Calculated properties

| Crystal | Symmetry | Case | Functional | Result |
|---|---|---|---|---|
| ZnBeSe2 | Pna21 | electrons | r2SCAN + SOC | Seebeck coefficient at 900 K (doping 1e+18 per cm³) -657 μV/K; Seebeck coefficient at 900 K (doping 1e+19 per cm³) -463 μV/K; Seebeck coefficient at 900 K (doping 1e+20 per cm³) -288 μV/K; Seebeck coefficient at 900 K (doping 1e+21 per cm³) -139 μV/K |
| ZrP2O6F2 | No. 164 | n-type conduction | HSE06 + SOC | highest power factor over relaxation time (300 K) 8.2 ×10¹⁰ W/(m K² s); highest power factor over relaxation time (600 K) 17 ×10¹⁰ W/(m K² s); highest power factor over relaxation time (900 K) 26 ×10¹⁰ W/(m K² s) |
| SrHfGe2O7 | No. 5 | - | r²SCAN | highest polar longitudinal frequency 884 cm-1 |
| HfTeO5 | No. 15 | at T = 600 K | r²SCAN | frequency below which heat is carried (50%) 85 cm-1; frequency below which heat is carried (90%) 230 cm-1 |